DFT results

formula & symmetry & system & method & remark & result & measured \\
\hline
CdxMg1−xTe (x = 0.743) & No. 216 & random solid solution & r2SCAN+rVV10 & - & mixing energy 1.7 meV/atom; interaction parameter 0.018 eV per shared site; density 5.26 g/cm³; volume above Vegard's law -0.1 % & - \\
Ruddlesden–Popper Ti2Sr3O7 & - & Ti_i & r2SCAN with HSE06 band edges & further charges may be stable & transition level above valence band (+1/0) 3.44 eV; transition level below conduction band (+1/0) 0.00 eV & - \\
BaGa4O7 & P63/m & neutral O vacancy, site 2a at 0 0 0.25, O-rich & DFT (r2SCAN) & - & defect formation energy 4.85 eV & - \\
monticellite (MgCaSiO4) & - & (100) surface plane, Ca-terminated, with 2 O beneath & DFT (r2SCAN) & - & outer atoms move out from slab middle (Ca) -0.34 Å & - \\
Cu2BaSe2 & No. 62 & V_Ba & r2SCAN with HSE06 band edges & - & transition level above valence band (0/-1) 0.03 eV; transition level below conduction band (0/-1) 1.66 eV; transition level above valence band (-1/-2) 0.10 eV; transition level below conduction band (-1/-2) 1.59 eV & - \\
YPS4 & No. 142 & Y_i & hybrid DFT (HSE06) & - & transition level above valence band (+3/+1) 1.87 eV; transition level below conduction band (+3/+1) 1.34 eV & - \\
Ge & - & Ga_Ge-Ga_Ge & hybrid DFT (HSE06) & - & binding energy (positive if they attract) (Fermi level at mid-gap) -0.53 eV; binding energy (positive if they attract) (Fermi level at the conduction band's bottom) -0.53 eV & - \\
wurtzite GaP & - & Mg_Ga & DD-RSH-CAM & - & transition level above valence band (0/-1) 0.06 eV; transition level below conduction band (0/-1) 2.23 eV & GaP (F-43m): defect level above the valence band 60 meV, or 0.06 eV (for Mg, acceptor, Ga site); GaP (zincblende, F-43m): defect level above the valence band 0.0599 eV (for Mg, acceptor, Ga site) \\
TiCaSiO5 (100) surface & No. 15 & O-terminated, with O and CaTiSiO beneath, from the bulk band edges & hybrid DFT (HSE06) & - & ionization potential 8.15 eV & - \\
Tb2S3 & No. 62 & Mg_Tb, 4c (0.01, 0.25, 0.19) & r2SCAN with HSE06 band edges & 4f levels left out & transition level above valence band (+1/0) 0.34 eV; transition level below conduction band (+1/0) 0.99 eV; transition level above valence band (0/-1) 0.41 eV; transition level below conduction band (0/-1) 0.92 eV & - \\
GeP & No. 160 & - & hybrid DFT (HSE06) & - & calculated layer band gap 2.19 eV & - \\
cuprite Cu2O & - & migration of the Ni interstitial, singly positive, unpaired electrons: 1 & hybrid DFT (HSE06) & this method missed its lab check & migration barrier (in all three dimensions) 0.34 eV & - \\
Yb2O2CN2 (01-11) surface & No. 164 & O-terminated, with N beneath & DFT (r2SCAN) & - & moment within spheres of topmost atoms (Yb) 0.91 μB & - \\
monoclinic HfO2 & P21/c & Sc on Hf's site next to interstitial F & hybrid DFT (HSE06) & the host may rearrange around Sc_Hf–F_i(-1); Sc_Hf–F_i can rearrange into a lower defect & net spin moment (charge -1) 1 μB & - \\
NaPO3 & P-1 & interstitial Li, in the growth that favours it most & r2SCAN with HSE06 band edges & further charges may be stable & formation energy with Fermi level in mid gap 0.66 eV & - \\
YAM (Al2Y4O9) & - & V_O, Wyckoff 4e, x = 0.32, y = 0.72, z = 0.38 & DD-RSH-CAM & further charges may be stable & transition level above valence band (+2/0) 5.05 eV; transition level below conduction band (+2/0) 2.70 eV & - \\